crystal, symmetry, case, theory, result
tetragonal Mg₂SeTe, "P4/mmm, no. 123", under +1.12% shear between [100] and [001], DFT-PBEsol, energy relative to the unstrained cell 0.309 meV/atom; shear stress 0.385 GPa
monoclinic CsKAgSb (cesium potassium silver antimonide), "P2₁/m, no. 11", -1.2% equibiaxial strain in (001), vdW-DF-cx, "energy relative to the unstrained cell 0.703 meV/atom; mean in-plane stress, positive in tension -0.262 GPa"